Simulation summary

* Ag12Al5In intermetallic (space group P-62m): DFT (r2SCAN) formation energy from the elements -0.04 eV atom⁻¹
* FePt5 (space group P4/mmm): BEEF-vdW formation energy from the elements -0.10 eV atom⁻¹
* silver gold aluminum oxide (AgAu3Al4O8) (space group Imm2): DFT (r2SCAN) formation energy from the elements -2.17 eV atom⁻¹
* La2Sn2Ge (space group Cmcm): DFT (r2SCAN) formation energy from the elements -0.74 eV atom⁻¹
* gold nickel phosphide (Au5NiP) (space group P4/mmm): DFT (LDA) formation energy from the elements 0.16 eV atom⁻¹
* AcInOTe2 (space group P4/nmm): MACE-MPA-0 (machine-learned potential) formation energy from the elements -1.65 eV atom⁻¹
* KHCl2 (space group P21/m): r2SCAN+rVV10 formation energy from the elements -1.44 eV atom⁻¹
* Hf3TiO8 (space group Pm-3m): r2SCAN+D3(BJ) formation energy from the elements -3.68 eV atom⁻¹